calcium chromium iron carbide CaCrFeC2 (I-4m2) by r²SCAN -> absorption cross section per particle volume (C_abs/V) for a small sphere immersed in water, 400 to 700 nm 19 μm²/μm³, absorption cross section per particle volume (C_abs/V) for a small sphere immersed in water, 700 to 1350 nm 8.1 μm²/μm³
intermetallic Y2RhIr (Fm-3m) by r²SCAN -> absorption cross section per particle volume (C_abs/V) for a small sphere immersed in water, 400 to 700 nm 25 μm²/μm³, absorption cross section per particle volume (C_abs/V) for a small sphere immersed in water, 700 to 1350 nm 4.7 μm²/μm³
intermetallic ScRuAl (I4mm) by r²SCAN -> absorption cross section per particle volume (C_abs/V) for a small sphere immersed in water, 400 to 700 nm 11 μm²/μm³, absorption cross section per particle volume (C_abs/V) for a small sphere immersed in water, 700 to 1350 nm 3.3 μm²/μm³
intermetallic Y3Rh2Ir (P-3m1) by r²SCAN -> absorption cross section per particle volume (C_abs/V) for a small sphere immersed in water, 400 to 700 nm 25 μm²/μm³, absorption cross section per particle volume (C_abs/V) for a small sphere immersed in water, 700 to 1350 nm 5.2 μm²/μm³
ZrNb2Rh5 (Pbam) by r²SCAN -> absorption cross section per particle volume (C_abs/V) for a small sphere immersed in water, 400 to 700 nm 8.4 μm²/μm³, absorption cross section per particle volume (C_abs/V) for a small sphere immersed in water, 700 to 1350 nm 3.2 μm²/μm³
Zn2In2Ga (P4/mbm) by r²SCAN -> absorption cross section per particle volume (C_abs/V) for a small sphere immersed in water, 400 to 700 nm 3.2 μm²/μm³, absorption cross section per particle volume (C_abs/V) for a small sphere immersed in water, 700 to 1350 nm 0.82 μm²/μm³
Sr3Si4 (Immm) by r²SCAN -> absorption cross section per particle volume (C_abs/V) for a small sphere immersed in water, 400 to 700 nm 10 μm²/μm³, absorption cross section per particle volume (C_abs/V) for a small sphere immersed in water, 700 to 1350 nm 13 μm²/μm³
intermetallic Ag2Au8Al (C2/m) by r²SCAN -> absorption cross section per particle volume (C_abs/V) for a small sphere immersed in water, 400 to 700 nm 30 μm²/μm³, absorption cross section per particle volume (C_abs/V) for a small sphere immersed in water, 700 to 1350 nm 1.3 μm²/μm³
Ir4GaAl3 (P4/mmm) by r²SCAN -> absorption cross section per particle volume (C_abs/V) for a small sphere immersed in water, 400 to 700 nm 15 μm²/μm³, absorption cross section per particle volume (C_abs/V) for a small sphere immersed in water, 700 to 1350 nm 6.3 μm²/μm³
lanthanum nickel sulfide La2NiS (Cmcm) by r²SCAN -> absorption cross section per particle volume (C_abs/V) for a small sphere immersed in water, 400 to 700 nm 29 μm²/μm³, absorption cross section per particle volume (C_abs/V) for a small sphere immersed in water, 700 to 1350 nm 7.2 μm²/μm³
Sc3As (Pnma) by r²SCAN -> absorption cross section per particle volume (C_abs/V) for a small sphere immersed in water, 400 to 700 nm 21 μm²/μm³, absorption cross section per particle volume (C_abs/V) for a small sphere immersed in water, 700 to 1350 nm 6.6 μm²/μm³
intermetallic Pd2PbBi (Cm) by r²SCAN -> absorption cross section per particle volume (C_abs/V) for a small sphere immersed in water, 400 to 700 nm 14 μm²/μm³, absorption cross section per particle volume (C_abs/V) for a small sphere immersed in water, 700 to 1350 nm 3.6 μm²/μm³
Y6C2NSe3 (C2/m) by r²SCAN -> absorption cross section per particle volume (C_abs/V) for a small sphere immersed in water, 400 to 700 nm 11 μm²/μm³, absorption cross section per particle volume (C_abs/V) for a small sphere immersed in water, 700 to 1350 nm 8.1 μm²/μm³
V2WRu (P4/mmm) by r²SCAN -> absorption cross section per particle volume (C_abs/V) for a small sphere immersed in water, 400 to 700 nm 8.8 μm²/μm³, absorption cross section per particle volume (C_abs/V) for a small sphere immersed in water, 700 to 1350 nm 3.2 μm²/μm³
gallium germanide Ga3Ge (I4/mmm) by r²SCAN -> absorption cross section per particle volume (C_abs/V) for a small sphere immersed in water, 400 to 700 nm 3.0 μm²/μm³, absorption cross section per particle volume (C_abs/V) for a small sphere immersed in water, 700 to 1350 nm 1.0 μm²/μm³
europium silver silicide EuAg2Si2 (I4/mmm) by r²SCAN -> absorption cross section per particle volume (C_abs/V) for a small sphere immersed in water, 400 to 700 nm 19 μm²/μm³, absorption cross section per particle volume (C_abs/V) for a small sphere immersed in water, 700 to 1350 nm 9.7 μm²/μm³